DFT results

Q: What does rev-vdW-DF2 give for SiH₃Br adspecies on the Si termination of NbSi₂(10-12) (remark: this method missed its lab check)?
A: The adsorption energy, with more negative values meaning stronger binding is -1.01 eV and the formation energy (gas-phase references: SiH₄, HBr, H₂) is -1.74 eV.

Q: What does DFT-r2SCAN give for a Ga atom (bonded to 4 O; 3.71 Å from the defect) at an O vacancy holding one H (charge +1; as H on metal; the missing O was bonded to 3 In; nearest metals In at 2.0 Å, In at 2.3 Å, In at 2.5 Å, Zn at 3.6 Å and In at 3.7 Å) in amorphous In-Ga-Zn oxide (In:Ga:Zn = 3:1:2) (remark: such values missed their lab check; a learned potential made the glass)?
A: The quadrupole interaction constant C_Q of the ⁷¹Ga nucleus is 11.5 MHz and the quadrupole asymmetry parameter η is 0.48.

Q: What does DFT-r2SCAN give for a Ga atom (bonded to 4 O; 3.00 Å from the defect) at an O vacancy holding one H (charge -1; as H on metal; the missing O was bonded to 2 In and 1 Zn; nearest metals Zn at 1.7 Å, In at 1.7 Å, In at 2.3 Å, Zn at 3.2 Å and In at 3.3 Å) in low-density amorphous InGaZnO₄ (5.53 g/cm³) (remark: not checked against measurements; a learned potential made the glass; metals trap two of the electrons, and in HSE06 such forms are almost never as stable as charge +1; without the cell's charged background, about 0.2 eV higher per unit of positive charge; with the core hole its sign may differ)?
A: The Ga 1s binding energy shift in the initial-state approximation, relative to the Ga mean in the pristine film is -0.01 eV and the Ga 1s BE shift (initial state only, same atom, defective minus pristine) is -0.01 eV.

Task: estimate the ωB97M-V/SMD//B3LYP-D4 result for Si–O bond cleavage by H₃PO₄ in the low-k organosilicate cluster model Si(CH₃)₃-OSiH₃ in aqueous solution (3 further explicit waters, etchant at 1 mol/L, direct path with no adduct) (remark: this method missed its lab check).
Answer: ΔE_elec of the reactant complex vs. separated reactants -31.6 kJ/mol, electronic energy of the transition state relative to the separated reactants (Si-O forms, Si-O breaks and 3 H transfers) 49.1 kJ/mol and electronic energy of the product complex relative to the isolated reactants -45.5 kJ/mol

Q: What does DFT-HSE06 give for Cl on O's site next to interstitial H in α-Al2O3 (space group R-3c) (charge +1, spin 1/2, about C1 symmetry, nucleus: Al with 5 O at 1.78 to 2.04 Å, 1 H at 1.83 Å and 1 Cl at 2.26 Å, 1.83 Å from the atom with the most spin) (remark: this charge is never the stable one; the isotropic part lacks core polarization)?
A: The isotropic hyperfine parameter a for ²⁷Al is -25.4 MHz and the ²⁷Al dipolar hyperfine coupling b (A_∥ = a_iso + 2b) is 5.63 MHz.

Task: estimate the rev-vdW-DF2 result for SiH₂I₂ adsorbed on the Co/Si termination of CoSi₂(110) (remark: this method missed its lab check).
Answer: adsorption energy, with more negative values meaning stronger binding -0.98 eV and formation energy (gas-phase references: HI, SiH₄, H₂) -2.31 eV

Task: estimate the transition-state theory on rev-vdW-DF2//r²SCAN+rVV10 result for the etch step (*O)SiF3 + H2O(g) → *OH + SiF3(OH)(g) (H2O breaking the last Si-O back bond; once the site has reacted with 1 HF) on amorphous SiO₂ slab with an areal density of 4.1 OH per nm² (at a site where one Si atom starts bonded to F at 1.56, F at 1.57, F at 1.57, O at 1.59 Å, 1.45 nm² cell) (remark: r2SCAN+rVV10 missed its lab check on barriers; a higher saddle may lie on the way; one patch of a glass that a learned potential made; one site of one small amorphous model; the surface is metastable, as it has a lower form).
Answer: log10 of the rate per empty site in s⁻¹ for gas-phase reactant at 1 Torr crossing the barrier at 250 °C -1.5, log10 of the rate per empty site in s⁻¹ for gas-phase reactant at 1 Torr crossing the barrier at 600 °C -0.1, lg(k/s⁻¹) at 25 °C, reactant already adsorbed -4.9, lg(k/s⁻¹) at 250 °C, reactant already adsorbed 2.4 and lg(k/s⁻¹) at 600 °C, reactant already adsorbed 6.3

Task: estimate the r²SCAN-D4//ωB97X-D3(BJ) result for the gas-phase dissociation GeCp(OH) → GeCp + OH (remark: not checked against measurements).
Answer: bond dissociation energy D_0 4.25 eV